Computed values

Formula; Space group; System; Theory; Result
Ba3LaTe4; Cmmm; Ca substituting for Ba (site 1 of 2), 1 in 12; HSEsol; electronic density of states near the Fermi level (within about 0.4 eV) 0.282 states/eV per atom
Ir2ZnAl; -; film with its surfaces parallel to the (110) planes, ca. 13 Å thick, outermost iridium exchanged for scandium; DFT-HSE06; vacuum work function 2.83 eV